Relaxed structures from a DFT study of interstitial H near the interface of SiO2 on Si0.75Ge0.25(110) strained to Si

They can include metastable forms and reference structures, such as a clean host or a free molecule. Learned potentials proposed many of the starting structures, and made any amorphous part.

A periodic cell (Ge24H7O73Si128, charge +1), relaxed in r2SCAN:
232
Lattice="10.8886 0 0 0 11.5491 0 -0.1192 0.8476 31.2664" pbc="T T T"
Si 1.515 4.104 0.541
Si 1.498 0.327 0.621
Si 7.939 2.164 0.635
Si 7.975 6.078 0.633
Si 2.866 6.048 0.671
Si 1.461 7.905 0.656
Si 2.728 9.884 0.706
Si 2.904 2.207 0.77
Si 6.687 4.137 0.836
Si 6.725 8.037 0.848
Si 8.082 9.938 0.806
Si 6.641 0.216 0.854
Si 0.01 0.303 2.506
Si 9.501 2.202 2.456
Si 0.026 4.119 2.454
Si 9.501 6.022 2.466
Ge 0.019 7.949 2.576
Si 9.548 9.924 2.619
Si 4.031 6.048 2.707
Si 3.992 9.904 2.693
Si 5.35 0.248 2.78
Si 4.048 2.182 2.786
Ge 5.404 4.123 2.808
Ge 5.399 7.993 2.793
Si 1.242 0.266 4.543
Si 8.162 2.189 4.466
Si 1.288 4.154 4.49
Si 8.202 6.038 4.494
Si 6.787 0.285 4.615
Ge 2.615 2.194 4.645
Si 2.67 6.041 4.601
Si 1.302 7.938 4.613
Ge 2.646 9.896 4.635
Ge 8.186 9.899 4.598
Si 6.857 4.124 4.658
Si 6.827 7.94 4.67
Si 10.85 0.236 6.508
Ge 9.466 2.161 6.483
Ge -0.021 4.141 6.494
Si 4.081 6.032 6.504
Si 9.497 6.078 6.467
Si 5.458 0.248 6.557
Ge 4.076 2.198 6.59
Si 5.47 4.134 6.555
Si 5.433 7.961 6.569
Si 10.862 7.97 6.551
Si 4.082 9.889 6.562
Si 9.511 9.88 6.577
Ge 8.121 6.048 8.424
Ge 1.342 0.254 8.471
Si 6.79 0.252 8.487
Si 2.699 2.206 8.529
Si 8.125 2.176 8.474
Si 1.333 4.093 8.481
Si 6.774 4.088 8.493
Ge 2.715 6.035 8.474
Si 1.337 7.981 8.478
Si 6.747 7.991 8.525
Si 2.735 9.861 8.5
Si 8.143 9.883 8.496
Si 9.486 2.17 10.405
Si -0.015 4.068 10.412
Ge 9.541 6.044 10.4
Si 4.073 6.065 10.433
Si 0.015 8 10.434
Si 9.512 9.88 10.412
Si -0.038 11.802 10.438
Ge 5.403 11.797 10.44
Si 4.009 2.184 10.463
Ge 5.414 4.106 10.459
Si 5.424 7.968 10.479
Si 4.032 9.846 10.47
Si 8.13 2.171 12.34
Si 2.674 2.167 12.392
Si 1.312 4.08 12.358
Si 6.779 4.074 12.414
Ge 2.672 6.041 12.358
Ge 8.132 6.03 12.387
Si 1.304 7.997 12.412
Si 6.739 7.967 12.435
Si 2.702 9.878 12.42
Ge 8.158 9.873 12.385
Si 1.338 11.786 12.361
Si 6.775 11.811 12.394
Si 4.056 2.149 14.296
Ge 9.514 2.199 14.285
Si 5.422 4.05 14.332
Si 0.003 4.133 14.309
Ge 4.087 6.036 14.344
Si 9.518 6.039 14.318
Si 5.414 11.8 14.309
Si -0.033 7.949 14.362
Si 5.42 8.001 14.396
Si 9.483 9.837 14.374
Si 4.029 9.89 14.389
Ge 0.005 11.757 14.35
Si 2.769 2.142 16.245
Si 1.442 4.064 16.176
Ge 8.073 6.03 16.219
Si 6.753 11.807 16.237
Ge 8.189 2.181 16.317
Si 6.724 4.074 16.281
Si 2.735 5.994 16.297
Si 8.072 9.883 16.26
Si 1.363 11.816 16.322
Ge 1.297 7.926 16.376
Si 6.685 7.994 16.393
Si 2.698 9.878 16.372
Si 0.183 4.147 18.107
Si 9.513 5.883 18.073
Si 9.439 9.936 18.14
Si 5.399 11.777 18.143
Si 4.078 2.16 18.203
Si 9.668 2.256 18.229
Si 4.046 5.965 18.246
Si 0 11.767 18.249
Si 5.44 4.063 18.256
Si 10.662 7.928 18.279
Si 5.293 7.934 18.37
Si 3.98 9.942 18.37
H 3.165 2.122 19.386
O 8.619 5.369 19.381
O 1.039 4.318 19.525
O 6.399 11.724 19.488
O 8.668 2.564 19.575
O 6.414 3.958 19.606
O 3.095 5.986 19.591
O 8.569 10.151 19.563
O 0.846 11.557 19.65
O 6.14 7.735 19.805
O 3.138 10.264 19.767
Si 7.976 4.023 19.987
Si 7.374 10.823 20.36
Si 1.904 5.332 20.456
Si 0.288 7.923 20.558
Si 1.791 10.64 20.601
H 8.299 1.328 20.78
O 0.999 6.536 21.042
O 1.099 9.246 21.037
H 9.851 7.98 21.207
Si 6.128 8.216 21.34
O 6.701 9.758 21.336
O 8.03 12.101 21.37
O 8.258 4.052 21.556
O 2.511 4.511 21.696
O 4.652 8.272 22.004
O 2.002 11.483 21.956
O 7.005 7.244 22.306
O 3.173 2.116 22.605
O 4.981 4.044 22.609
Si 3.384 3.714 22.763
Si 7.715 0.936 23.044
Si 8.759 4.616 22.974
O 9.203 6.175 22.981
O 6.604 2.066 23.058
Si 2.147 0.998 23.163
O 10.03 3.769 23.469
Si 8.136 7.29 23.488
O 0.773 1.729 23.633
Si 4.47 8.375 23.618
O 7.125 11.152 23.622
O 9.115 1.331 23.657
Si 6.095 3.493 23.656
O 8.466 8.881 23.653
O 7.414 4.402 23.874
O 3.23 9.312 23.994
Si 10.286 2.337 24.178
O 4.159 6.895 24.218
O 5.856 8.985 24.226
O 2.949 4.074 24.289
Si 7.278 9.738 24.383
O 2.727 11.799 24.477
O 0.804 10.119 24.817
H 0.366 9.274 24.941
O 7.86 6.868 25.043
Si 2.402 10.292 24.99
O 5.358 3.322 25.086
Si 3.896 3.832 25.594
O 10.117 2.526 25.776
Si 3.629 6.736 25.753
O 2.027 7.004 25.843
O 7.629 10.045 25.919
O 10.314 7.171 26.117
O 9.101 4.89 26.319
O 4.005 5.272 26.329
Si 8.838 6.488 26.29
H 6.659 0.779 26.476
O 3.268 2.703 26.536
O 2.865 10.039 26.522
O 4.401 7.884 26.571
Si 0.83 7.048 26.931
Si 9.476 3.448 26.958
Si 6.775 10.958 26.98
O 5.325 10.309 27.138
Si 4.092 9.305 27.286
O 8.138 2.811 27.616
O 8.153 7.05 27.632
O 1.384 1.317 27.791
O 0.912 5.752 27.861
O 1.017 8.31 27.904
Si 2.661 2.284 27.965
O 10.498 3.592 28.202
O 7.488 10.921 28.423
O 9.875 12.05 28.544
O 2.191 3.632 28.734
O 9.684 9.448 28.696
O 3.754 1.481 28.847
Si 0.811 4.472 28.825
O 3.886 8.919 28.842
O 7.386 4.962 28.903
Si 7.458 3.363 28.988
Si 7.435 6.56 28.994
Si 0.547 12.136 28.965
O 5.937 2.843 29.064
O 5.93 7.162 29.071
Si 0.354 9.196 29.067
O 1.116 10.626 29.128
Si 8.939 10.836 29.087
Si 4.816 2.066 29.921
Si 4.781 8.006 29.85
O 8.315 2.923 30.302
O 8.327 6.984 30.29
O 0.669 1.345 30.391
O 0.556 4.888 30.364
O 0.464 8.53 30.531
O 3.785 7.002 30.641
O 8.859 10.918 30.691
O 5.537 0.905 30.78
H 3.557 10.746 30.835
O 4.011 3.052 30.917
O 5.532 9.013 30.862
H 5.597 5.034 30.982

A periodic cell (Ge24H7O73Si128, charge +1), relaxed in r2SCAN:
232
Lattice="10.8886 0 0 0 11.5491 0 -0.1192 0.8476 31.2664" pbc="T T T"
Si 1.503 4.108 0.545
Si 1.479 0.333 0.612
Si 7.926 2.171 0.623
Si 7.961 6.086 0.628
Si 2.856 6.05 0.671
Si 1.457 7.912 0.656
Si 2.718 9.895 0.697
Si 6.629 0.223 0.839
Si 2.889 2.211 0.766
Si 6.675 4.143 0.828
Si 6.707 8.045 0.836
Si 8.071 9.942 0.806
Si 9.49 2.212 2.444
Si 0.012 4.13 2.449
Si -0.003 0.313 2.499
Si 9.49 6.034 2.458
Ge 0.008 7.961 2.569
Si 9.535 9.934 2.619
Si 4.024 6.056 2.702
Si 3.983 9.916 2.684
Si 5.345 0.256 2.769
Si 4.041 2.188 2.777
Ge 5.395 4.13 2.801
Ge 5.388 8.005 2.784
Si 1.234 0.28 4.534
Si 8.156 2.202 4.456
Si 1.281 4.167 4.482
Si 8.194 6.052 4.486
Si 6.78 0.299 4.607
Ge 2.609 2.207 4.636
Si 6.852 4.137 4.648
Si 2.663 6.055 4.593
Si 1.296 7.953 4.604
Ge 2.64 9.911 4.627
Ge 8.178 9.913 4.597
Si 6.819 7.955 4.662
Si 10.846 0.253 6.5
Ge 9.463 2.178 6.471
Ge -0.025 4.158 6.486
Si 5.465 4.152 6.545
Si 4.077 6.05 6.494
Si 9.493 6.096 6.457
Si 10.858 7.988 6.543
Si 5.453 0.266 6.55
Ge 4.072 2.216 6.581
Si 5.428 7.979 6.561
Si 4.078 9.907 6.553
Si 9.508 9.898 6.572
Ge 8.12 6.07 8.415
Ge 1.341 0.275 8.461
Si 6.788 0.274 8.48
Si 2.697 2.228 8.522
Si 8.122 2.197 8.46
Si 1.331 4.115 8.471
Si 6.772 4.11 8.48
Ge 2.712 6.058 8.463
Si 1.335 8.004 8.469
Si 6.746 8.013 8.514
Si 2.734 9.883 8.492
Si 8.141 9.906 8.489
Si 9.487 2.195 10.387
Si -0.015 4.094 10.402
Ge 5.414 4.132 10.445
Si 4.074 6.092 10.418
Ge 9.542 6.07 10.39
Si 0.015 8.027 10.424
Si 9.511 9.908 10.404
Si -0.037 11.827 10.428
Ge 5.404 11.824 10.437
Si 4.01 2.21 10.455
Si 5.426 7.994 10.468
Si 4.034 9.872 10.46
Si 8.133 2.2 12.319
Si 1.318 4.108 12.345
Ge 2.674 6.072 12.34
Si 1.343 11.814 12.35
Si 2.679 2.195 12.385
Si 6.782 4.102 12.396
Ge 8.134 6.061 12.376
Si 1.308 8.028 12.399
Si 6.744 8 12.424
Si 2.708 9.909 12.411
Ge 8.159 9.907 12.376
Si 6.775 11.843 12.394
Si 4.057 2.178 14.295
Ge 9.52 2.226 14.256
Si 5.425 4.081 14.311
Si 0.009 4.16 14.294
Ge 4.1 6.074 14.317
Si 9.531 6.071 14.3
Si -0.029 7.99 14.346
Ge 0.014 11.789 14.339
Si 5.423 11.834 14.319
Si 5.427 8.04 14.384
Si 4.035 9.928 14.383
Si 9.486 9.874 14.363
Si 2.771 2.173 16.249
Si 1.456 4.108 16.155
Si 6.742 4.101 16.244
Ge 8.087 6.06 16.198
Ge 8.204 2.206 16.283
Si 2.729 6.045 16.251
Si 8.085 9.915 16.255
Si 6.762 11.836 16.255
Si 1.35 11.855 16.329
Ge 1.31 7.981 16.353
Si 6.701 8.025 16.376
Si 2.713 9.931 16.373
Si 0.201 4.199 18.082
Si 9.526 5.944 18.058
Si 4.104 2.189 18.198
Si 9.666 2.339 18.199
Si 5.43 4.117 18.194
Si 4.04 6.007 18.181
Si 9.422 9.969 18.16
Si 5.45 11.811 18.203
Si 5.305 7.956 18.35
Si 10.679 7.975 18.252
Si -0.036 11.82 18.256
Si 4.01 9.98 18.374
H 3.192 2.183 19.383
O 8.658 2.77 19.448
O 8.609 5.519 19.375
O 1.063 4.34 19.508
O 6.432 11.757 19.547
O 6.376 4.106 19.557
O 3.117 6.015 19.55
O 8.533 10.104 19.564
O 0.848 11.585 19.636
O 6.128 7.691 19.787
O 3.137 10.275 19.767
Si 7.943 4.149 19.923
Si 1.944 5.349 20.423
Si 7.416 10.851 20.434
Si 0.3 7.916 20.531
Si 1.775 10.643 20.568
O 1.042 6.547 21.033
O 1.081 9.257 21.022
H 9.868 7.944 21.197
Si 6.131 8.194 21.312
O 6.647 9.735 21.321
O 8.138 4.191 21.511
O 8.09 11.886 21.521
O 2.587 4.524 21.656
O 4.652 8.195 21.993
O 1.953 11.47 21.952
O 7.039 7.238 22.286
O 3.166 2.099 22.552
O 5.042 3.919 22.59
Si 3.429 3.689 22.717
Si 8.679 4.636 22.931
Si 7.697 0.769 22.999
O 9.235 6.158 23.036
Si 2.172 0.98 23.134
O 6.881 2.099 23.201
O 9.849 3.592 23.354
Si 8.149 7.298 23.477
Si 4.435 8.319 23.59
O 0.797 1.721 23.667
Si 6.145 3.47 23.69
O 8.436 8.907 23.661
O 9.259 0.999 23.77
O 7.036 11.157 23.834
H 9.763 11.713 23.842
O 7.375 4.493 23.896
O 3.188 9.268 23.953
Si 10.327 2.338 24.202
O 2.986 4.041 24.244
O 4.115 6.851 24.21
O 5.804 8.923 24.243
Si 7.213 9.673 24.447
O 2.753 11.779 24.444
O 0.778 10.164 24.765
H 0.341 9.322 24.928
Si 2.399 10.275 24.947
O 7.853 6.907 25.041
O 5.369 3.282 25.097
Si 3.898 3.801 25.575
Si 3.607 6.705 25.75
O 10.084 2.546 25.766
O 2.006 6.974 25.843
O 7.592 9.91 25.994
O 10.301 7.2 26.114
O 9.103 4.914 26.299
O 3.99 5.239 26.317
Si 8.826 6.515 26.284
O 3.235 2.68 26.504
O 2.836 10.005 26.481
H 6.722 12.257 26.497
O 4.376 7.86 26.563
Si 0.812 7.053 26.933
Si 9.445 3.481 26.965
Si 6.763 10.89 27.018
O 5.279 10.31 27.137
Si 4.06 9.283 27.273
O 8.109 2.829 27.596
O 8.142 7.058 27.631
O 1.349 1.322 27.776
Si 2.635 2.282 27.945
O 0.864 5.763 27.87
O 1.022 8.322 27.892
O 10.478 3.593 28.195
O 7.46 10.857 28.469
O 9.845 12.033 28.533
O 2.171 3.642 28.697
O 9.683 9.434 28.695
O 3.728 1.484 28.83
Si 0.792 4.475 28.824
O 3.854 8.908 28.83
O 7.362 4.971 28.881
O 5.905 2.851 29.039
Si 7.425 3.373 28.976
Si 7.415 6.568 28.989
Si 0.519 12.139 28.958
O 5.912 7.173 29.056
Si 0.356 9.196 29.065
O 1.103 10.634 29.114
Si 8.928 10.811 29.103
Si 4.76 8.008 29.844
Si 4.79 2.071 29.906
O 8.288 2.928 30.281
O 8.311 6.986 30.281
O 0.646 1.353 30.379
O 0.544 4.879 30.363
O 0.472 8.527 30.523
O 3.77 6.999 30.633
O 8.876 10.908 30.704
O 5.523 0.917 30.762
O 5.512 9.019 30.849
H 3.542 10.758 30.821
O 3.983 3.06 30.896
H 5.588 5.039 30.97

A periodic cell (Ge24H7O73Si128, charge -1), relaxed in r2SCAN:
232
Lattice="10.8886 0 0 0 11.5491 0 -0.1192 0.8476 31.2664" pbc="T T T"
Si 1.496 4.053 0.508
Si 1.517 0.308 0.599
Si 7.958 2.143 0.6
Si 7.977 6.067 0.621
Si 1.469 7.877 0.622
Si 2.85 5.998 0.667
Si 2.736 9.859 0.686
Si 6.644 0.207 0.837
Si 2.923 2.188 0.755
Si 6.704 4.115 0.816
Si 6.714 8.02 0.825
Si 8.08 9.924 0.783
Si 9.502 2.184 2.442
Si 0.026 4.101 2.439
Si 0.018 0.288 2.489
Si 9.504 6.01 2.456
Ge 0.028 7.936 2.554
Si 9.547 9.91 2.602
Si 4.024 6.027 2.703
Si 3.995 9.892 2.68
Si 5.359 0.236 2.77
Si 4.057 2.17 2.777
Ge 5.417 4.111 2.791
Ge 5.396 7.978 2.779
Si 1.244 0.259 4.532
Si 8.166 2.181 4.454
Si 1.289 4.147 4.478
Si 8.208 6.033 4.486
Si 6.79 0.277 4.609
Ge 2.622 2.188 4.635
Si 6.861 4.118 4.649
Si 2.674 6.034 4.601
Si 1.306 7.933 4.6
Ge 2.653 9.892 4.626
Ge 8.192 9.891 4.589
Si 6.826 7.933 4.659
Si 10.856 0.238 6.503
Ge 9.468 2.162 6.474
Ge -0.015 4.142 6.487
Si 4.084 6.035 6.504
Si 9.501 6.08 6.46
Si -0.019 7.972 6.544
Si 5.463 0.249 6.556
Ge 4.079 2.2 6.587
Si 5.476 4.136 6.551
Si 5.44 7.964 6.565
Si 4.084 9.891 6.559
Si 9.515 9.881 6.573
Ge 8.129 6.058 8.421
Ge 1.345 0.264 8.471
Si 6.793 0.262 8.49
Si 2.706 2.217 8.532
Si 8.13 2.186 8.467
Si 1.336 4.103 8.478
Si 6.777 4.098 8.494
Ge 2.722 6.046 8.476
Si 1.339 7.992 8.477
Si 6.751 8.002 8.523
Si 2.742 9.871 8.501
Si 8.151 9.894 8.497
Si 9.489 2.188 10.398
Si -0.008 4.086 10.411
Si 4.078 6.085 10.438
Ge 9.543 6.062 10.402
Si 0.021 8.019 10.436
Si 9.514 9.9 10.421
Si -0.031 11.82 10.444
Ge 5.41 11.815 10.45
Si 4.013 2.202 10.472
Ge 5.421 4.125 10.466
Si 5.433 7.988 10.482
Si 4.036 9.864 10.475
Si 8.136 2.196 12.332
Si 2.683 2.192 12.406
Si 1.32 4.106 12.357
Si 6.782 4.099 12.428
Ge 2.682 6.069 12.367
Ge 8.137 6.059 12.392
Si 1.31 8.025 12.417
Si 6.743 7.998 12.445
Si 2.711 9.906 12.429
Ge 8.166 9.904 12.4
Si 1.344 11.81 12.371
Si 6.776 11.839 12.411
Si 4.056 2.18 14.322
Ge 9.518 2.224 14.269
Si 0.009 4.159 14.304
Si 9.533 6.074 14.315
Si 5.421 11.835 14.338
Si 5.43 4.08 14.357
Ge 4.1 6.074 14.354
Si -0.022 7.992 14.369
Si 5.426 8.044 14.41
Si 4.029 9.931 14.409
Si 9.487 9.875 14.396
Ge 0.02 11.791 14.366
Si 1.451 4.107 16.167
Ge 8.08 6.07 16.203
Si 2.781 2.18 16.287
Ge 8.208 2.204 16.296
Si 6.745 4.103 16.299
Si 2.722 6.043 16.287
Si 8.083 9.923 16.289
Si 6.755 11.84 16.273
Ge 1.309 7.991 16.385
Si 6.69 8.034 16.408
Si 2.715 9.944 16.409
Si 1.345 11.864 16.367
Si 0.181 4.211 18.085
Si 9.518 5.965 18.06
Si 4.122 2.201 18.242
Si 9.66 2.345 18.223
Si 4.026 6 18.231
Si 9.402 9.988 18.215
Si 5.469 11.821 18.247
Si 5.454 4.132 18.284
Si 10.668 7.996 18.274
Si -0.038 11.83 18.309
Si 5.276 7.959 18.389
Si 4.008 10.003 18.426
O 8.572 5.542 19.338
H 3.189 2.184 19.409
O 8.597 2.789 19.395
O 1.048 4.364 19.487
O 6.474 11.785 19.547
O 6.385 4.145 19.649
O 3.099 6.002 19.588
O 8.51 10.107 19.597
O 0.876 11.597 19.649
O 6.071 7.667 19.817
O 3.141 10.309 19.802
Si 7.973 4.172 19.982
Si 1.904 5.347 20.458
Si 7.421 10.887 20.512
Si 0.286 7.948 20.56
Si 1.785 10.683 20.64
O 1.006 6.564 21.028
O 1.095 9.271 21.023
H 9.844 7.995 21.189
Si 6.058 8.212 21.342
O 6.569 9.744 21.278
O 8.361 4.216 21.511
O 8.095 11.872 21.582
O 2.484 4.503 21.685
O 4.571 8.219 22.002
O 1.962 11.49 22.006
H 10.214 2.052 22.338
O 6.934 7.262 22.326
O 4.947 4.031 22.548
O 3.145 2.101 22.612
Si 3.366 3.692 22.749
O 6.658 2.11 22.928
Si 8.766 4.707 22.991
O 9.175 6.296 23.004
Si 7.684 0.866 23.069
Si 2.148 0.984 23.252
Si 8.063 7.355 23.509
Si 6.111 3.486 23.557
O 9.969 3.913 23.632
Si 4.395 8.305 23.615
O 8.322 8.963 23.658
O 6.825 11.222 23.741
O 7.337 4.513 23.774
Si 10.221 2.253 23.863
O 8.904 1.211 24.027
O 0.887 1.659 23.958
O 3.094 9.157 23.999
O 4.144 6.817 24.227
O 2.962 4.078 24.278
O 5.733 8.956 24.269
Si 7.118 9.799 24.399
O 2.883 11.697 24.449
H 0.342 9.33 24.835
O 0.803 10.168 24.903
O 5.379 3.287 25.004
Si 2.414 10.248 24.99
O 7.822 6.919 25.07
Si 3.936 3.788 25.546
O 10.135 2.548 25.647
Si 3.633 6.659 25.763
O 2.03 6.92 25.873
O 7.513 10.027 25.951
O 10.302 7.143 26.116
O 9.026 4.889 26.348
O 4.036 5.203 26.34
Si 8.814 6.474 26.278
O 3.328 2.652 26.504
O 2.902 9.984 26.521
H 6.482 0.754 26.55
O 4.4 7.805 26.597
Si 9.494 3.389 26.812
Si 0.812 7.02 26.926
Si 6.707 10.941 27.027
Si 4.076 9.216 27.317
O 5.319 10.21 27.341
O 8.161 2.779 27.579
O 8.157 7.058 27.642
O 1.424 1.279 27.776
Si 2.682 2.274 27.917
O 0.876 5.781 27.936
O 1.007 8.315 27.866
O 10.492 3.558 28.121
O 7.499 10.959 28.441
O 9.898 12.05 28.552
O 2.188 3.622 28.679
O 9.683 9.449 28.698
O 3.77 1.495 28.841
Si 0.779 4.422 28.777
Si 7.518 3.335 28.943
O 7.436 4.939 28.941
O 3.808 8.787 28.867
Si 0.573 12.126 28.942
Si 7.458 6.536 28.987
Si 0.357 9.185 29.038
O 5.984 2.838 29.079
O 5.939 7.106 29.099
O 1.125 10.61 29.139
Si 8.95 10.845 29.076
Si 4.837 2.073 29.899
Si 4.769 7.933 29.854
O 8.353 2.886 30.287
O 8.34 6.985 30.293
O 0.7 1.337 30.376
O 0.534 4.782 30.351
O 0.473 8.504 30.505
O 3.818 6.914 30.685
O 8.878 10.911 30.692
O 5.526 0.901 30.782
H 3.576 10.727 30.825
O 4.031 3.057 30.91
O 5.506 8.973 30.855
H 5.605 5.015 30.975

A periodic cell (Ge24H7O73Si128, charge -1), relaxed in r2SCAN:
232
Lattice="10.8886 0 0 0 11.5491 0 -0.1192 0.8476 31.2664" pbc="T T T"
Si 1.481 4.125 0.549
Si 1.463 0.337 0.617
Si 7.939 6.115 0.635
Si 1.449 7.921 0.631
Si 7.899 2.189 0.673
Si 2.845 6.058 0.682
Si 2.708 9.904 0.699
Si 2.853 2.225 0.799
Si 6.673 8.066 0.836
Si 8.05 9.957 0.797
Si 6.606 0.238 0.863
Si 6.659 4.168 0.853
Si 10.873 0.317 2.508
Si 9.482 2.222 2.47
Si -0.001 4.145 2.46
Si 9.475 6.049 2.464
Ge 0.003 7.971 2.557
Si 9.518 9.94 2.615
Si 4.013 6.069 2.716
Si 3.97 9.921 2.691
Si 5.33 0.262 2.794
Si 4.028 2.197 2.799
Ge 5.383 4.143 2.825
Ge 5.379 8.015 2.798
Si 1.228 0.284 4.541
Si 8.154 2.208 4.476
Si 1.277 4.175 4.489
Si 8.193 6.059 4.495
Si 6.779 0.302 4.62
Si 2.658 6.063 4.607
Si 1.287 7.958 4.601
Ge 2.634 9.915 4.633
Ge 8.179 9.917 4.604
Ge 2.603 2.213 4.656
Si 6.849 4.144 4.664
Si 6.817 7.96 4.67
Si 10.852 0.255 6.511
Ge 9.468 2.18 6.484
Ge -0.018 4.161 6.497
Si 4.08 6.053 6.505
Si 9.497 6.097 6.463
Si -0.025 7.989 6.548
Si 5.46 0.267 6.563
Ge 4.077 2.217 6.595
Si 5.471 4.154 6.562
Si 5.435 7.981 6.571
Si 4.082 9.908 6.553
Si 9.513 9.899 6.579
Ge 8.134 6.066 8.423
Ge 1.354 0.273 8.469
Si 6.802 0.271 8.489
Si 2.713 2.225 8.538
Si 8.136 2.196 8.473
Si 1.346 4.112 8.479
Si 6.783 4.107 8.497
Ge 2.728 6.056 8.478
Si 1.347 8.001 8.472
Si 6.76 8.01 8.521
Si 2.748 9.879 8.491
Si 8.158 9.903 8.5
Si 9.509 2.19 10.395
Si 0.011 4.087 10.411
Si 4.096 6.086 10.432
Ge 9.563 6.061 10.394
Si 0.038 8.019 10.432
Si 4.057 9.863 10.45
Si 9.534 9.901 10.415
Si -0.013 11.822 10.441
Ge 5.428 11.816 10.447
Si 4.033 2.202 10.467
Ge 5.437 4.125 10.467
Si 5.451 7.987 10.477
Si 8.165 2.191 12.328
Si 2.713 2.184 12.4
Si 1.352 4.096 12.35
Si 6.811 4.09 12.419
Ge 8.166 6.048 12.382
Ge 2.711 6.061 12.363
Si 1.337 8.016 12.405
Si 6.778 7.988 12.429
Si 2.738 9.896 12.393
Ge 8.194 9.897 12.392
Si 1.375 11.804 12.36
Si 6.807 11.834 12.4
Si 4.093 2.167 14.311
Ge 9.554 2.208 14.262
Si 0.05 4.139 14.296
Si 5.471 4.063 14.349
Si 9.576 6.05 14.295
Ge 4.145 6.061 14.341
Si 4.078 9.911 14.344
Si 5.46 11.822 14.323
Si 0.009 7.973 14.357
Si 5.478 8.026 14.393
Si 9.527 9.864 14.378
Ge 0.058 11.778 14.355
Si 1.498 4.093 16.157
Ge 8.145 6.031 16.189
Si 2.817 2.16 16.27
Ge 8.259 2.171 16.299
Si 6.792 4.074 16.29
Si 2.771 6.028 16.271
Si 2.762 9.911 16.307
Si 8.142 9.916 16.276
Si 1.398 11.835 16.344
Si 6.79 11.817 16.265
Ge 1.346 7.968 16.365
Si 6.783 7.998 16.37
Si 0.242 4.202 18.085
Si 9.572 5.946 18.059
Si 4.143 2.158 18.232
Si 9.748 2.308 18.214
Si 4.084 5.974 18.212
Si 9.47 9.989 18.201
Si 5.475 11.771 18.222
Si 5.483 4.082 18.263
Si 5.385 7.901 18.322
Si 10.712 7.99 18.266
Si 4.084 9.883 18.269
Si 0.083 11.795 18.334
O 8.621 5.502 19.334
H 3.213 2.154 19.399
O 8.676 2.747 19.387
O 1.109 4.372 19.486
O 6.472 11.74 19.531
O 6.434 4.088 19.617
O 3.143 6.03 19.555
O 3.115 9.938 19.578
O 8.544 10.102 19.561
O 1.059 11.57 19.627
O 6.138 7.689 19.79
Si 8.018 4.123 19.948
Si 1.954 5.386 20.444
Si 7.455 10.872 20.478
Si 0.314 7.98 20.556
Si 1.988 10.583 20.574
O 1.038 6.593 20.997
O 1.078 9.312 21.056
H 9.86 7.987 21.169
Si 6.112 8.212 21.322
O 6.654 9.737 21.304
O 8.374 4.138 21.492
O 8.143 11.895 21.513
O 2.534 4.606 21.701
O 2.619 11.332 21.804
O 4.63 8.217 21.982
O 6.993 7.248 22.295
O 2.818 2.102 22.439
H 0.515 11.968 22.393
O 4.888 3.79 22.524
Si 3.267 3.599 22.717
Si 1.815 0.878 22.976
Si 7.833 0.855 23.024
O 6.771 2.06 23.031
Si 8.691 4.643 22.977
O 9.18 6.199 23.029
Si 8.094 7.305 23.501
Si 6.066 3.403 23.567
O 9.863 3.774 23.609
Si 4.442 8.337 23.593
O 7.249 4.505 23.728
O 8.42 8.898 23.673
O 9.203 1.24 23.75
O 7.099 11.212 23.804
O 0.875 1.992 23.984
O 3.166 9.201 23.988
O 4.185 6.851 24.216
O 5.806 8.985 24.215
Si 10.269 2.35 24.289
O 2.965 4.033 24.26
H 0.172 9.757 24.297
O 2.424 11.657 24.331
Si 7.224 9.746 24.414
Si 2.292 10.19 24.935
O 5.364 3.245 25.031
O 7.793 6.887 25.06
O 0.756 9.667 25.053
Si 3.916 3.782 25.54
Si 3.626 6.68 25.732
O 2.018 6.908 25.835
O 9.983 2.519 25.89
O 7.556 9.926 25.988
O 10.262 7.123 26.119
O 4.037 5.219 26.299
Si 8.773 6.499 26.293
O 8.954 4.898 26.385
O 3.299 2.688 26.546
O 2.849 10.04 26.471
H 6.635 12.261 26.514
O 4.35 7.841 26.591
Si 0.798 7.057 26.879
Si 9.374 3.469 27.015
Si 6.734 10.891 27.013
O 5.28 10.269 27.232
Si 4.026 9.278 27.263
O 8.11 7.087 27.648
O 8.049 2.821 27.695
O 1.344 1.345 27.79
Si 2.625 2.312 27.942
O 0.854 5.804 27.894
O 1.007 8.328 27.854
O 10.401 3.649 28.264
O 7.458 10.882 28.465
O 9.842 12.05 28.56
O 2.13 3.659 28.707
O 9.678 9.444 28.711
Si 0.756 4.508 28.818
O 3.797 8.897 28.838
O 3.687 1.516 28.887
Si 7.396 3.404 29.044
O 7.354 5.003 28.986
Si 7.405 6.603 29.004
Si 0.361 9.2 29.023
Si 0.52 12.148 28.952
O 5.868 2.914 29.134
O 5.899 7.194 29.098
O 1.102 10.642 29.117
Si 8.92 10.824 29.092
Si 4.724 8.025 29.841
Si 4.749 2.102 29.946
O 8.264 2.944 30.35
O 8.298 7.041 30.304
O 0.638 1.346 30.394
O 0.537 4.907 30.38
O 0.492 8.53 30.495
O 3.764 7 30.66
O 8.851 10.914 30.706
O 5.482 0.944 30.808
H 3.535 10.78 30.829
O 5.461 9.038 30.871
O 3.955 3.089 30.953
H 5.554 5.049 31.014
